First-principles data

Compound, System, Functional, Remark, C_Q(¹¹⁵In) [MHz]
amorphous InGaZnO4 (cooled at 270 K/ps), "In atom (bonded to 6 O; to 5 O without the defect; 2.74 Å from the defect) at interstitial H (charge +1; as a hydroxyl; nearest metals In at 2.7 Å, Zn at 2.8 Å, In at 2.8 Å, In at 3.1 Å and In at 3.1 Å)", HSE06 on r²SCAN geometries, "such values missed their lab check, which had only other elements; a learned potential made the glass; includes a lasting rearrangement of the glass", 258
amorphous In-Ga-Zn oxide (In:Ga:Zn = 2:1:1), "In atom (bonded to 6 O; 2.89 Å from the defect) at interstitial H (charge -1; as a hydroxyl; nearest metals In at 2.8 Å, In at 2.8 Å, In at 2.9 Å, In at 3.0 Å and In at 3.1 Å)", LAK on r²SCAN geometries, "such values missed their lab check, which had only other elements; a learned potential made the glass; it may ionize in a larger cell; metals trap two of the electrons, and in HSE06 such forms are almost never as stable as charge +1; includes a lasting rearrangement of the glass", 89
a-InGaZnO (In:Ga:Zn = 10:1:1), "In atom (bonded to 4 O; 3.11 Å from the defect) at an O vacancy (charge +2; the missing O was bonded to 3 In; nearest metals In at 2.3 Å, In at 2.3 Å, In at 2.5 Å, In at 3.1 Å and In at 3.2 Å)", HSE06 on r²SCAN geometries, "such values missed their lab check, which had only other elements; a learned potential made the glass", 181